Computed values

## Cu2PSe4F in Fmm2, #42
r2SCAN+rVV10 results
mass density: 4.79 g/cm3
formation energy with respect to competing phases: 40 meV per atom
cohesion energy: 3.46 eV atom⁻¹
electronic DOS g(EF): 0.77 per eV per atom

## Mn7Ga3Al2 in P4/mmm, #123
DFT-r2SCAN results
mass density: 6.42 g/cm3
formation energy with respect to competing phases: 22 meV per atom
cohesion energy: 3.42 eV atom⁻¹
electronic DOS g(EF): 0.55 per eV per atom